crystal & space group & case & functional & result \\
\hline
BSi2As & I-42d & - & MACE-MPA-0 (machine-learned potential) & energy of formation 0.05 eV/atom \\
AgSbS$_{2}$ & Pnma, no. 62 & - & rVV10 & lowest optical phonon at the zone centre (negative if imaginary) 11.15 cm⁻¹ \\
potassium thallium lead bromide (KTlPb$_{2}$Br$_{6}$) & R3, no. 146 & with the lattice vectors of KTlSn$_{2}$Br$_{6}$ & PBEsol & calculated band gap 2.39 eV \\
PNO & I212121 & +0.8% uniaxial strain along [100] & r2SCAN & volume 12.5 Å³/atom \\
Ge$_{3}$Ga$_{3}$Sb$_{3}$SeS$_{2}$ & P31m, no. 157 & under uniaxial strain of +2% in the [11$\bar{2}$0] direction & HSE06+D3(BJ) & volume 25.1 Å³/atom \\
scandium nitride (Sc$_{2}$N) & P6$_{3}$mc, no. 186 & ε$_{biax}$ = +2.4% in the (11$\bar{2}$0) plane & r2SCAN & lowest optical phonon at the zone centre (negative if imaginary) 49.58 cm⁻¹ \\
MgZrGa2 & P4/mmm & - & r2SCAN & energy of formation -0.49 eV/atom \\
Ru$_{2}$InSn intermetallic & P4/mmm, no. 123 & - & PET-OMAD-S (machine-learned potential) & shear modulus (Hill average) 83.18 GPa; Young's modulus (Hill average) 215.5 GPa; elastic constant C11 288.8 GPa; elastic constant C12 114.7 GPa; elastic constant C13 121.7 GPa; elastic constant C33 283.8 GPa \\
TlLi$_{2}$PO$_{4}$ & I$\bar{4}$2m, no. 121 & - & PBEsol & energy of formation -2.05 eV/atom \\
hafnium tungsten titanium nitride (HfWTiN$_{3}$) & P$\bar{3}$m1, no. 164 & - & r2SCAN & density 12.04 g/cm³; mean distance to the nearest neighbour 2.171 Å; lattice constant a 3.096 Å; lattice constant c 15.02 Å; mean distance from the W site to its 6 nearest neighbours 2.185 Å \\
indium cadmium fluoride (In$_{2}$CdF$_{4}$) & I4/mmm, no. 139 & - & r²SCAN+rVV10 & volume 16.2 Å³/atom \\
MoO$_{2}$I$_{2}$ & C2/c, no. 15 & pressurized to 2 GPa & rVV10 & volume 24.0 Å³/atom \\